VBrCl [Cm], neutral Cl-on-Br antisite, 36-atom cell; PBE+D3(BJ); total magnetization of the cell: 0.000 μB; maximum site-projected spin moment: 2.329 μB
Ga2YN3 [#156], neutral N self-interstitial (N_i), 24 atoms per supercell; PBE; total magnetization of the cell: 0.917 μB; maximum site-projected spin moment: 0.243 μB
Cu2InGaO4 [P-3m1], Hg substituting for In, 1 in 4; PBEsol; total magnetization of the cell: 0.988 μB; maximum site-projected spin moment: 0.081 μB
MoWS4 [#187], Cl dopant on a S site (ClS) (next to 3 W), 1 out of 16; PBE+D3(BJ) (remark: doubtful); total magnetization of the cell: 0.129 μB; maximum site-projected spin moment: 0.029 μB
GaInS3 [#8], Ti dopant on a Ga site (TiGa), 16.7% Ti doping; revPBE; total magnetization of the cell: 1 μB; maximum site-projected spin moment: 0.825 μB
HgCd2STe2 [#156], As dopant on a Te site (AsTe) (next to 1 Cd and 3 Hg), 1 out of 8; r2SCAN (remark: doubtful: the moment doesn't fit the electron count, so bands are partly filled on this k-mesh); total magnetization of the cell: 0.555 μB; maximum site-projected spin moment: 0.077 μB
NiPS3 [C2/m], neutral S vacancy (site 2 of 2), 30-atom cell; rVV10; total magnetization of the cell: 0.000 μB; maximum site-projected spin moment: 1.165 μB
AlGaN2 [#156], C dopant on a N site (CN) (site 5 of 6), 16.7% C doping; r²SCAN+D3(BJ) (remark: doubtful); total magnetization of the cell: 0.235 μB; maximum site-projected spin moment: 0.076 μB
Ga4SbAs3 [#156], Ge dopant on a Ga site (GeGa) (site 3 of 4), 1 out of 16; PBE+D3 (remark: doubtful); total magnetization of the cell: 0.001 μB; maximum site-projected spin moment: 0.000 μB
PdK2Cl6 [#225], Se dopant on a Cl site (SeCl), 1 out of 24; PBE (remark: doubtful); total magnetization of the cell: 1 μB; maximum site-projected spin moment: 0.577 μB
LiPS3 [#12], neutral S antisite on the Li site (SLi), 30 atoms per supercell; PBEsol (remark: doubtful); total magnetization of the cell: 0.000 μB; maximum site-projected spin moment: 0.000 μB
GeSi5N8 [#82], B dopant on a Si site (BSi) (site 2 of 2), 1 out of 10; revTPSS; total magnetization of the cell: 1 μB; maximum site-projected spin moment: 0.072 μB
AlGaIn4N6 [#156], neutral N monovacancy (VN) (site 6 of 6), 36 atoms per supercell; r2SCAN (remark: doubtful); total magnetization of the cell: 0.122 μB; maximum site-projected spin moment: 0.012 μB
AlBN2 [#26], Si dopant on a B site (SiB), 1 out of 16; PBEsol; total magnetization of the cell: 1 μB; maximum site-projected spin moment: 0.072 μB
Hf2ZrTiO8 [C222], N substituting for O (next to 1 Hf, 1 Ti and 1 Zr), 1 in 32; RPBE; total magnetization of the cell: 1 μB; maximum site-projected spin moment: 0.676 μB
Ni3Pt [#65], Cu dopant on a Ni site (CuNi) (next to 8 Ni and 4 Pt), 16.7% Cu doping; revTPSS (remark: doubtful); total magnetization of the cell: 3.661 μB